Calculated properties

1. second intermediate in the aqueous cleavage of the Si-As bond of Si(OH)3-AsH2 (a cluster model of arsenic-doped silicon) by OH⁻, 3 further explicit waters, etchant at 1 mol/L, associative path; at this point: with the bond broken and a new group on the center: ωB97M-V/SMD//B3LYP-D4 intrinsic atomic orbital (IAO) charge on the Si center 1.93 e, IAO charge on the leaving As -0.65 e
2. third transition state in the aqueous cleavage of the Si-Si bond of SiH2-SiH2 in the ring SiH2(SiH2)5 (a cluster model of amorphous silicon) by OH⁻, 3 further explicit waters, etchant at 1 mol/L, associative path; at this point: H transfer: ωB97M-V/SMD//B3LYP-D4 intrinsic atomic orbital (IAO) charge on the Si center 0.86 e, IAO charge on the leaving Si -0.10 e
3. second intermediate in the aqueous cleavage of the Si-Si bond of Si(SiH3)2(OH)-SiH3 (a cluster model of silicon) by F⁻ with NH4⁺, 3 further explicit waters, etchant at 1 mol/L, its parts already together, associative path; at this point: with the bond broken and a new group on the center: ωB97M-V/SMD//B3LYP-D4 intrinsic atomic orbital (IAO) charge on the Si center 1.08 e, IAO charge on the leaving Si -0.20 e, Wiberg bond index of the newly formed Si–F bond 0.57
4. second intermediate in the aqueous cleavage of the Si-Si bond of Si(OH)F-Si on an edge of a ten-atom cage cut from silicon and capped with H, as on a (100) face (a cluster model of silicon) by F⁻, 3 further explicit waters, etchant at 1 mol/L, associative path; at this point: with the bond broken and a new group on the center: ωB97M-V/SMD//B3LYP-D4 intrinsic atomic orbital (IAO) charge on the Si center 1.65 e, IAO charge on the leaving Si -0.39 e